An In atom (bonded to 6 O; 2.59 Å from the defect) at interstitial H (charge -1; as a hydroxyl; nearest metals In at 2.6 Å, In at 2.7 Å, Ga at 2.8 Å, In at 2.8 Å and In at 3.0 Å) in amorphous InGaZnO4 generated with a cooling rate of 270 K/ps was studied in DFT (r2SCAN) (remark: such values missed their lab check, which had only other elements; a learned potential made the glass; metals trap two of the electrons, and in HSE06 such forms are almost never as stable as charge +1; includes a lasting rearrangement of the glass), where its quadrupole coupling C_Q of ¹¹⁵In equals -183 MHz and its field-gradient asymmetry η equals 0.17.
an isolated pair of neutral C and Sc atoms (lowest electronic state found, spin-unrestricted) was studied in scalar-relativistic r²SCAN, where its expectation value of S² (1.4 Å apart) equals 0.75 and its expectation value of S² (1.5 Å apart) equals 0.76.
Within rev-vdW-DF2, the reaction RhH(PF3)4(g) + Al(N(CH3)2)3(g) → RhAl(s) + 4 PF3(g) + 3 CH3NCH2(g) + 2 H2(g) (remark: this method missed its lab check, putting depositions too far uphill) is found to have an electronic reaction energy of 4.10 eV, a reaction free energy with each gas at 1 bar (200 °C) of -1.73 eV, a reaction free energy with each gas at 1 bar (300 °C) of -2.78 eV and a reaction free energy with each gas at 1 bar (400 °C) of -3.82 eV.
Mg adatom on free-standing graphene with a 21.8° tilt grain boundary of pentagon-heptagon pairs was studied in r²SCAN+rVV10 (remark: this method missed its lab check), where its binding energy (at its deepest site, against the free atom, positive if bound) equals 0.16 eV, its energy relative to the free atom (at the transition state for passing through) equals 6.10 eV, its energy relative to bulk Mg (at its deepest site) equals 1.65 eV, its energy relative to bulk Mg (at the transition state for passing through) equals 7.91 eV, its energy relative to an adatom on the pristine sheet (at its deepest site) equals -0.02 eV and its energy relative to an adatom on the pristine sheet (at the transition state for passing through) equals 6.24 eV.
Within PBEsol + Kubo-Greenwood, Al randomly substituted for Zr in ZrN in Fm-3m, cubic (24% of Zr sites, equivalent to 12.0 per 100 total lattice sites, no thermal vibrations, isotropic average) (remark: not checked against measurements) is found to have a residual resistivity of 72.3 μΩ cm and a residual resistivity per defect concentration of 6.0 μΩ cm per % of sites.
rutile TiO2 ((101) film strained 25% of the way to the lattice of SnO2, space group P21/c, the ideal rutile cell's axes) was studied in DFT (LDA) (remark: not checked against measurements; its symmetry isn't settled; undoped rutile TiO2 comes out much too soft), where its ionic polarization from formal charges equals 0.0 μC/cm².
Within ωB97X-D3(BJ), gaseous NbF4(NCO) (name: tetrafluoro(isocyanato)niobium) is found to have a Hirshfeld charge on the Nb atom of 1.14 e, a least positive Hirshfeld charge on one F atom of -0.26 e, a most positive Hirshfeld charge on one F atom of -0.23 e and a Hirshfeld charge on the isocyanato ligand of -0.17 e.
Within PBE0-D3(BJ)//ωB97X-D3(BJ), the gas-phase dissociative ionization e⁻ + CoCp(N2) → Co(N2) + Cp⁺ + 2 e⁻ (remark: not checked against measurements; a ground state's spin is unsure) is found to have a thermochemical threshold energy at 0 K of 11.94 eV.
Within TASK on r²SCAN geometries, ZnO:Sr (P63mc, [Sr] = 2.6×10²¹ cm⁻³, 6.25% of Zn sites) (periodic neutral impurities, r2SCAN lattice of the undoped host, spin-orbit coupling neglected) (remark: not checked against measurements) is found to have a band velocity relative to the undoped band's (corrected for the array's band folding, conduction band, at the level that one electron per dopant would reach) of 1.02, a spectral weight kept by the unfolded band (conduction band, at the level that one electron per dopant would reach) of 87 %, a share of the band on Sr (conduction band, at the level that one electron per dopant would reach) of 1.0 % and a share of the band on the replaced atom before doping (conduction band, at the level that one electron per dopant would reach) of 2.7 %.
Within B2GP-PLYP-D3(BJ)//ωB97X-D3(BJ), the gas-phase dissociative ionization e⁻ + B(vinyl)Cl2 → B(vinyl)Cl⁺ + Cl + 2 e⁻ (remark: not checked against measurements) is found to have a thermochemical threshold energy at 0 K of 11.76 eV.
Within ωB97M-V//ωB97X-D3(BJ), gaseous TaCl4(OiPr) (name: tetrachloro(isopropoxo)tantalum) is found to have a Ta 5d share of the extra electron's orbital in the relaxed anion of 69 %, a Cl 3p share of the extra electron's orbital in the relaxed anion of 24 %, a share of the extra electron's orbital in the relaxed anion that lies outside the free atoms' occupied shells of 8 % and a root-mean-square radius of the extra electron's orbital in the relaxed anion of 1.7 Å.
Within transition-state theory on r²SCAN+rVV10, the reaction O-H* + hexyne → O-(hexyne·H)* (hexyne = 3-hexyne) on hydroxylated m-ZrO2(-111), bridging OH coverage 4.5 nm⁻² (1.33 nm² surface unit cell, gas-phase pressure of 10 Pa) (remark: this method missed its lab check on sticking probabilities; a lower path may exist; the product can fall back, so it assumes a further step that takes 1 s) is found to have a log10 of the net rate per site in s⁻¹, ignoring competing reactions (150 °C) of -5.3, a log10 of the net rate per site in s⁻¹, ignoring competing reactions (250 °C) of -4.6, a log10 of the net rate per site in s⁻¹, ignoring competing reactions (350 °C) of -5.8 and a log10 of the net rate per site in s⁻¹, ignoring competing reactions (450 °C) of -7.0.
The reaction H* + H* → H2(g) (recombinative desorption) at the two atoms of one dimer (Ge-H and Ge-H) on H/Ge(001)-(2×1) with ε∥ = −1.5% (2.48 nm² surface cell) was studied in r²SCAN+rVV10, where its H-H distance at the transition state (a bond that the reaction forms) equals 0.96 Å, its Ge-H distance at the transition state (a bond that the reaction breaks, shorter of two) equals 1.82 Å, its Ge-H distance at the transition state (a bond that the reaction breaks, longer of two) equals 1.95 Å and its lower bound on the transition state's imaginary frequency equals 960 cm-1.
Within DFT (r2SCAN), B_i at the core of the undissociated 60° dislocation in Si in Fd-3m, cubic (Burgers vector 1/2⟨110⟩, line along ⟨110⟩, glide plane (111), core structure: glide set, with a 5/7 ring and its core atoms paired along the line, one defect per 15.4 Å of line) (remark: this method missed its lab check; the clean dislocation would itself be charged) is found to have a binding energy to the dislocation (positive if they attract, Fermi level at mid-gap, charge -1 at the core and +1 in the bulk) of 2.30 eV.
A nitrogen self-interstitial in β-Si3N4 in P63/m, hexagonal (M_tot = 1 μ_B at q = -2, M_tot = 0 μ_B at q = -3, metastable state at q = -2) was studied in DFT (r2SCAN) (remark: one charge is never the lowest (negative U); an unsure charge correction; this method missed its lab check), where its transition level above valence band (-2/-3) equals 1.48 eV and its transition level below conduction band (-2/-3) equals 3.50 eV.
the gas-phase reaction Ru(C6H6)(chd) → Ru(C6H6) + chd (chd: 1,3-cyclohexadiene) was studied in optB88-vdW//PBE0-D3(BJ) (remark: not checked against measurements), where its reaction enthalpy at 298 K equals 355.9 kJ/mol.
The reaction In* + 3 F* + TMEDA(g) → In vacancy + InF3(TMEDA)(g) (TMEDA = tetramethylethylenediamine) at a top In atom (originally bonded to 6 F) on (01-12) InF3 (1.17 nm² surface cell) was studied in RPBE//r²SCAN+rVV10 (remark: not checked against measurements), where its overall reaction energy per atom removed equals 1.84 eV.
Within HSE06 on r²SCAN+rVV10 geometries, a (110)-cut slab of B1-AlN (Fm-3m) with 3 cationic layers and vacuum on both sides (no adsorbates) (remark: not checked against measurements; unsure, as the film's gap is nearly or fully closed in r2SCAN+rVV10) is found to have a surface energy (mean of both faces) of 3.88 J/m² and an energy relative to the bulk wurtzite (P63mc) phase of 2166.3 meV per cation.
Within HISS, an O-O dimer formed by self-trapped holes (peroxide, defect charge +2) in an amorphous oxide with cation ratio In:Ga:Zn = 4:1:1 (remark: a learned potential made the glass; not checked against measurements, and a related check on crystals missed) is found to have a standard deviation over sites at the top of the valence band of the transition level (+2/0) of 0.12 eV and a standard deviation over sites at the top of the valence band of the transition level above valence band (+2/0) of 0.14 eV.
gaseous TaF5(PMe3) (name: pentafluoro(trimethylphosphine)tantalum) was studied in ωB97X-D3(BJ), where its Hirshfeld charge on the Ta atom equals 0.80 e, its least positive Hirshfeld charge on one F atom equals -0.24 e, its most positive Hirshfeld charge on one F atom equals -0.22 e and its Hirshfeld charge on the trimethylphosphine ligand equals 0.38 e.
the splitting of adsorbed PO into oxygen and phosphorus adatoms on the ruthenium/silicon-terminated (110) face of RuSi with the CsCl crystal structure was studied in optB88-vdW//rev-vdW-DF2 (remark: not checked against measurements), where its reaction energy (each species adsorbed separately) equals 0.03 eV.
a vacancy of Li at the 180° domain wall on (11-20) in R3c LiNbO3 (the Y wall, charge -1, defect at (0.25, 0.25, 0.25) of the non-polar parent's rhombohedral cell, one defect per 82 Å² of wall) was studied in PBEsol on r²SCAN+rVV10 geometries (remark: not checked against measurements), where its barrier for the same area of wall without the defect equals 0.172 eV.
Interstitial F in cubic BAs in F-43m (charge -1, no free-carrier scattering, 1e20 defects/cm³) was studied in HSE06 (partly with r²SCAN force constants) + T-matrix and Boltzmann transport (remark: the same calculation in r2SCAN missed its lab check on dopants that give free carriers), where its lattice thermal conductivity at 200 K equals 396 W/(m K), its lattice thermal conductivity at 400 K equals 260 W/(m K) and its lattice thermal conductivity at 600 K equals 198 W/(m K).
wurtzite Al0.75Sc0.25N with Ga on 50% of the cation sites (stress-free, one quasi-random Ga24Sc12Al12N48 cell) was studied in DFT (PBEsol), where its longitudinal sound speed along c at open circuit equals 7.67 km/s.